First-principles data

Within PET-MAD-S 1.6 (machine-learned potential), ordered In0.8Ga0.2Sb0.6As0.4 (#44) is found to have a cell volume per atom of 31 Å^3/atom.
Within WC, rocksalt SrS (#225) (+2% uniaxial strain parallel to [001]) (remark: doubtful) is found to have an electron effective mass m* of 0.39 m₀.
Within AM05, pyrophanite (TiMnO3) (#148) is found to have a directional harmonic mean hole mass ⟨1/m_h*⟩⁻¹ of 2.274 m₀ and a max. atomic spin moment m_s of 4.178 μB. In the lab, TiMnO3 (R-3) shows an ordered moment of 4.6 μB (for Mn, neutron diffraction).
Within PBEsol, Co3Ag intermetallic (#47) ((001) plane strained biaxially by -1.5%) is found to have a N(E) within ~0.2 eV of E_F of 1.118 states/eV per atom, a mean Fermi speed of 2.619 10⁵ m/s, a spin polarisation in the vicinity of the Fermi level of -72.61 %, a max. atomic spin moment m_s of 1.665 μB and a mean in-plane stress (negative in compression) of -3.791 GPa.
Al2GaInSc8N12 (#2) ((001) plane strained biaxially by -1.5%) was studied in HSE06, where its calculated minimum direct band gap equals 1.909 eV.
Within PBEsol, MgGeAs2 (#122) (in the MgSiAs2 lattice) is found to have a directional harmonic mean hole mass ⟨1/m_h*⟩⁻¹ of 0.157 m₀, a Voigt–Reuss–Hill shear modulus of 22.59 GPa, an isotropic Young's modulus in the Voigt–Reuss–Hill (VRH) scheme of 61.16 GPa, a C11 of 103.2 GPa and a C12 of 56.97 GPa.
HfCr2Ta3N6 (hafnium chromium tantalum nitride) (#25) (in the HfTi2Ta3N6 lattice) was studied in PBE, where its N(E) within ~0.4 eV of E_F equals 0.415 states/eV per atom, its spin polarisation in the vicinity of the Fermi level equals 8.80 % and its max. atomic spin moment m_s equals 2.418 μB.
Within PBEsol, CrFeSiGe (#4) ((100) plane strained biaxially by +1%) is found to have a cell volume per atom of 12 Å^3/atom.